DFT results

orthorhombic MgAs$_2$ [Pna2$_1$], (011) surface; r2SCAN meta-GGA (remark: may be polar); surface formation energy 0.63 J m⁻²